Calculated properties

Compound & Space group & System & Method & Remark & Result \\
\hline
Y3Cu2Zn4 & - & (001) film, thickness: approx. 8 Å, indexing: ordered cell & DFT-LDA & - & density of states within about 0.2 eV of the Fermi level 0.955 states/eV per atom \\
Ca2AsH & Cmcm & neutral H vacancy, 32-atom cell & r2SCAN meta-GGA & - & net spin moment of the cell 1 μB; largest spin moment on one atom 0.039 μB \\
Zr3RhNi2Ga3 & P-62m & (10-10) surface, 6.0 Å film & r2SCAN meta-GGA & - & surface energy 2.32 J/m² \\
hexagonal Zr6GeSb2 & P-62m & - & r2SCAN-L & doubtful: it includes the strain energy of another functional's geometry & formation energy -0.72 eV per atom \\
triclinic MgTiO3 & P-1 & neutral Ti vacancy, 30 atoms/cell & DFT (PBEsol) & doubtful & largest spin moment on one atom 1.098 μB \\
tetragonal BaAcO2I & I4mm & - & r2SCAN meta-GGA & - & lattice constant a 4.359 Å; lattice constant c 14.41 Å; density 6.346 g/cm³; mean distance to the nearest neighbour 2.743 Å; mean distance from Ac to its 4 nearest neighbours 2.414 Å \\
monoclinic AuTeSe & P2/c & neutral Au-on-Se antisite defect, 24-atom supercell, elemental reference states & DFT (PBEsol) & - & formation energy 0.57 eV \\
VO2 & I4/m & (100) surface, 15.0 Å film & HSE03 & doubtful: it includes the strain energy of another functional's geometry & surface energy 0.46 J/m² \\
rhombohedral GaSF & R3m & sheet, 3 layers thick & TASK & doubtful: the k-mesh, or the interpolation on it, may be too coarse & work function 2.38 eV \\
PbCdBr2I2 & C2/m & sheet, 2 layers & r2SCAN+D3(BJ) & - & ionization potential 6.70 eV \\
Al2S3 & - & sheet & r2SCAN meta-GGA & - & calculated widest gap near the Fermi level 3.635 eV; calculated gap between filled and empty levels 3.635 eV \\
monoclinic Ta5Co (100) & C2/m & film thickness 14.4 Å & N12 & - & work function 3.76 eV \\
monoclinic ordered Bi2S2.5Se0.5 (010) & C2/m & film thickness 4.0 Å & DFT (PBEsol) & - & calculated smallest direct gap 1.227 eV \\
tetragonal Pt5Ni4 & I4/mmm & - & PET-OMat-S (machine-learned potential) & - & shear modulus (Hill average) 75.59 GPa; Young's modulus (Hill average) 203.1 GPa; elastic constant C11 329.5 GPa; elastic constant C12 149.0 GPa; elastic constant C13 181.3 GPa; elastic constant C33 265.1 GPa \\
orthorhombic Hf2Nb2CN2 (100) & Imm2 & film thickness 8.8 Å & DFT (PBEsol) & - & surface energy 1.86 J/m² \\
monoclinic Lu4Te3O4 & C2/m & - & MACE-MPA-0 (machine-learned potential) & - & highest zone-centre vibration of the computed cell 439.8 cm⁻¹ \\